Calculated properties

DFT (r2SCAN) predicts that monoclinic Al4Cu3Ag2Ti (space group Cm) has a DOS within ~0.2 eV of E_F of 0.487 states/eV per atom. hybrid DFT (HSE06) gives the (110) surface of YZr4Ru5 (space group P4/mmm) (9.2 Å film) a DOS within ~0.2 eV of E_F of 0.668 states/eV per atom. r2SCAN+rVV10+SOC predicts that the (101) surface of AgCu2Al2 (space group P4/mbm) (10.3 Å film) has a DOS within ~0.2 eV of E_F of 0.309 states/eV per atom. DFT (PBEsol) predicts that a (110)-oriented slab of Ni2ZrMg (approximately 9 Å thick) has a DOS within ~0.2 eV of E_F of 0.717 states/eV per atom. r2SCAN+SOC gives MgTi2Pt2 (space group P4/mbm) a DOS within ~0.2 eV of E_F of 0.501 states/eV per atom. DFT (r2SCAN) gives the orthorhombic AlPt4Sc2Ge(010) surface (space group Amm2) (slab thickness = 3.5 Å) (remark: doubtful) a DOS within ~0.2 eV of E_F of 0.472 states/eV per atom. hybrid DFT (HSE06) predicts that the D022 Ni3Ta(100) surface (slab thickness = 3.6 Å) has a DOS within ~0.2 eV of E_F of 0.781 states/eV per atom. rev-vdW-DF2 predicts that a nanosheet of tolbachite (CuCl2) (space group C2/m) (layer count 5) has a DOS within ~0.2 eV of E_F of 0.416 states/eV per atom, a spin polarization ratio near the Fermi energy of -11.51 % and a largest local magnetic moment (spin contribution) of 0.461 μB. DFT (r2SCAN) predicts that the tetragonal Pt2MnZr(100) surface (space group I4/mmm) (slab thickness = 6.0 Å) has a DOS within ~0.2 eV of E_F of 0.710 states/eV per atom, a spin polarization ratio near the Fermi energy of -9.43 % and a largest local magnetic moment (spin contribution) of 4.587 μB. DFT (LDA) gives the (10-10) surface of In5Sn (space group R32) (9.9 Å film) (remark: doubtful) a DOS within ~0.2 eV of E_F of 0.404 states/eV per atom. WC predicts that orthorhombic AlNbHf2 (space group Cmcm) has a DOS within ~0.2 eV of E_F of 0.819 states/eV per atom. DFT (r2SCAN) gives the trigonal Sn4AuPd6Cu(10-10) surface (space group P-3m1) (slab thickness = 11.7 Å) a DOS within ~0.2 eV of E_F of 0.396 states/eV per atom. hybrid DFT (HSE06) predicts that the orthorhombic AgAu5Sc6(010) surface (space group Cmmm) (slab thickness = 21.5 Å) has a DOS within ~0.2 eV of E_F of 0.558 states/eV per atom. r2SCAN+rVV10 predicts that the (10-11) surface of Ir4Ni (space group R-3m) (9.3 Å film) has a DOS within ~0.2 eV of E_F of 1.326 states/eV per atom. HSE12s gives the tetragonal Pt3Rh(100) surface (space group I4/mmm) (slab thickness = 9.7 Å) a DOS within ~0.2 eV of E_F of 1.172 states/eV per atom. DFT (PBEsol) predicts that the monoclinic CuNi2(010) surface (space group C2/c) (slab thickness = 8.6 Å) has a DOS within ~0.2 eV of E_F of 1.582 states/eV per atom, a spin polarization ratio near the Fermi energy of -73.73 % and a largest local magnetic moment (spin contribution) of 0.574 μB.